DFT results

amorphous Ga-Zn-O with Ga:Zn = 1:2, O atom (bonded to 1 Ga and 3 Zn; to 4 Zn without the defect; 2.38 Å from the defect) at an O vacancy (charge 0; the missing O was bonded to 2 Ga and 1 Zn; nearest metals Ga at 1.6 Å, Ga at 1.6 Å, Zn at 2.9 Å, Zn at 3.4 Å and Zn at 3.4 Å)
functional: DFT-r2SCAN
remark: not checked against measurements; a learned potential made the glass; includes a lasting rearrangement of the glass; with the core hole its sign may differ
initial-state O 1s binding-energy shift (relative to its element's mean in the defect-free film): 0.47 eV
initial-state O 1s binding-energy shift (relative to the same atom without the defect): 0.43 eV